First-principles data

Within DFT (PBE), AlHf (space group P-6m2) is found to have a lowest q = 0 optical phonon frequency ν_opt (minus sign if imaginary) of 148.8 cm⁻¹.